First-principles data

GaAs, vacancy–B defect pair (VGa–BGa), charge 0, spin 3/2, about Cs symmetry, nucleus: As with 4 Ga at 2.45 to 2.47 Å, 7.27 Å from the atom with the most spin, mean of 2 alike; HSE06 (remark: the ground state is unsure; rough, as it's sensitive to the k-mesh); ⁷⁵As nuclear quadrupole coupling constant 18.9 MHz; η$_{Q}$ 0.12